RuAl [No. 221], [1-10] step on the (110) surface, single-height step on vicinal (5 5 -1) with 14.9 Å wide terraces, no reconstruction, PBEsol lowest-energy edge at midpoint chemical potentials, minimum coordination number 7 at Al, 0.5 extra Al atoms per repeat unit with respect to the bulk and terraces by GGA-PBEsol -> reduction in step energy per period due to relaxation 90 meV, additional missing neighbours per period along the step compared with the terraces (within 3.09 Å) 4, period along the step edge 4.21 Å, step height h 2.11 Å